Formula	Space group	System	Functional	Density of states within about 0.4 eV of the Fermi energy [states/eV per atom]
Cu2 Ge1 La1 Si1	I4mm, tetragonal	substitutional indium on the silicon site (In_Si), 1/5 substitution	optPBE-vdW	0.327